formula & space group & case & functional & remark & result \\
\hline
hydroxylated bixbyite In2O3(111) surface with 3.4 bridging OH groups per nm² & - & C atom (in CHO2; bonded to H and 2 O) of the adsorbed product of the step OH* + HCOOH → O2CH* + H2O, adsorbed at an areal density of 0.56/nm² & HSE06 ΔSCF on r2SCAN+rVV10 geometries & not checked against measurements; the product may have lower forms; less sure, as electrons probably drifted into a level that the hole pulls down & C 1s core-level shift relative to C bonded to H and 2 O in gas-phase HCOOH -2.63 eV \\
Cl/Si0.5Ge0.5(100)-(2×1) with two Cl per dimer, one on each atom & - & C atom (in C2H5; bonded to 2 H and C, and to Ge of the surface) of reacted ZnEt2 (split into C2H5ClZn (with Cl from the slab, on Cl) and C2H5 (on Ge)), adsorbed at an areal density of 0.82/nm² & HSE06 ΔSCF on r2SCAN+rVV10 geometries & not checked against measurements; one random arrangement of the alloy; other products may be lower & ΔE_B(C 1s) vs. C bonded to 2 H, C and Zn in the free ZnEt2 molecule 0.07 eV \\
unfunctionalized (0001) face of hexagonal La2O3 & - & C atom (bonded to 3 H and C; one of 2 alike) of intact adsorbed acetylacetone (enol), adsorbed at an areal density of 0.83/nm² & HSE06 ΔSCF on r2SCAN+rVV10 geometries & not checked against measurements; at best metastable, as a reacted form is lower; a little less sure, as it converged slowly & ΔBE(C 1s) relative to the C bonded to 3 H and C in gaseous acacH, average of 2 such atoms -1.58 eV \\
amorphous Al2O3 with 7.2 OH per nm² & - & C atom (bonded to 2 H, O and C; one of 4 alike) of intact adsorbed Hf(OEt)4, coverage 0.45 per nm² & HSE06 ΔSCF on r2SCAN+rVV10 geometries & not checked against measurements; one small patch, and a learned potential made the glass; the surface is metastable, as it has a lower form; a bond of the surface opens & core-level C 1s binding-energy shift (relative to C bonded to 2 H, O and C in gaseous Hf(OEt)4) -1.02 eV \\
AlN(0001) with 3/4 ML of F (1 ML = one per top-layer Al atom) & - & C atom (bonded to 3 H and C; C-C 1.48 Å) of intact adsorbed acetylacetone (enol), adsorbed at an areal density of 1.00/nm² & r2SCAN ΔSCF on r2SCAN+rVV10 geometries & not checked against measurements; the slab has an unscreened polarization field; a bond of the surface opens & C 1s binding energy shift relative to C bonded to 3 H and C in gas-phase Hacac (1.49 Å from its heavy neighbor) 0.06 eV; initial-state part of the C 1s shift (relative to C bonded to 3 H and C in gaseous Hacac, 1.49 Å from its heavy neighbour) 1.02 eV; final-state (screening) part of the C 1s shift (relative to C bonded to 3 H and C in gaseous Hacac, 1.49 Å from its heavy neighbour) -0.96 eV \\
fluorinated wurtzite ZnO(10-10), with 11.9 F per nm² & - & C atom (in C3H9Si; bonded to 3 H and Si; one of 3 alike) of reacted SiMe3Cl (split into C3H9Si (on F) and Cl (on Zn)), coverage 0.75 per nm² & HSE06 ΔSCF on r2SCAN+rVV10 geometries & not checked against measurements; the surface is metastable, as it has a lower form; other products may be lower & C 1s BE shift referenced to C attached to 3 H and one Si in chlorotrimethylsilane vapor -0.08 eV \\
Si(100)-(2×1), with one F on each dimer atom & - & C atom (in C5H5N; bonded to H and 2 C; one of 3 alike) of reacted pyridine (inserted into a surface Si-Si bond), coverage 0.85 per nm² & PBEsol ΔSCF on r2SCAN+rVV10 geometries & not checked against measurements; other products may be lower & C 1s XPS binding-energy shift relative to C bonded to H and 2 C in pyridine vapour, averaged over 3 such atoms -0.73 eV \\
bare Ru(0001) & - & C atom (bonded to 2 H, N and C; one of 2 alike) of intact adsorbed HNEt2, coverage 0.99 per nm² & r2SCAN ΔSCF on r2SCAN+rVV10 geometries & not checked against measurements & core-level C 1s binding-energy shift (relative to C bonded to 2 H, N and C in gaseous HNEt2, after adding the adsorbate-free surface's work function) -0.60 eV; initial-state part of the C 1s shift (relative to C bonded to 2 H, N and C in gaseous HNEt2, after adding the adsorbate-free surface's work function) 1.89 eV; final-state (screening) part of the C 1s shift (relative to C bonded to 2 H, N and C in gaseous HNEt2, after adding the adsorbate-free surface's work function) -2.49 eV \\
bare Cu(111) surface & - & C atom (bonded to O and Ni) of intact adsorbed Ni(CO)4, adsorbed at an areal density of 1.14/nm² & RPBE ΔSCF on r2SCAN+rVV10 geometries & not checked against measurements & C 1s BE shift (adsorbate-free surface WF added, ref. C bound to O and Ni in Ni(CO)4 gas) -2.63 eV \\
4H-SiC & P63mc & Al on C's site, 4H polytype, charge -1, on the C site with 4 Si at 1.89 Å, atom: C with 4 Si at 1.84 to 1.89 Å, 3.2 Å from the defect & HSE06 ΔSCF on r2SCAN geometries & such values missed their lab check; metastable, as the same atoms form a lower defect & C 1s core-level shift relative to the same site in the perfect crystal -0.51 eV; ΔE_B(C 1s) relative to the perfect-crystal C site average -0.48 eV \\
pristine (-111) facet of m-HfO2 & - & C atom (bonded to 3 H and N; C-N 1.43 Å) of intact adsorbed Ta(NMe2)5, adsorbed at an areal density of 0.76/nm² & r2SCAN ΔSCF on r2SCAN+rVV10 geometries & not checked against measurements; partly dissociated, with a bond stretched by over 18% & carbon 1s core-level binding-energy shift relative to C bonded to 3 H and N in gaseous Ta[N(CH3)2]5 0.22 eV; initial-state part of the C 1s shift (relative to C bonded to 3 H and N in gaseous Ta(NMe2)5) 1.54 eV; final-state (screening) part of the C 1s shift (relative to C bonded to 3 H and N in gaseous Ta(NMe2)5) -1.32 eV \\
cubic AsB & F-43m & carbon dopant on an arsenic site paired with a silicon dopant on a boron site, charge 0, atom: C with 3 B at 1.72 Å and 1 Si at 1.89 Å, part of the defect & PBEsol ΔSCF on r2SCAN geometries & such values missed their lab check; one k-point can split like atoms by about 0.3 eV & C 1s core-level binding energy shift relative to substitutional C on the As site in charge state -1 0.63 eV \\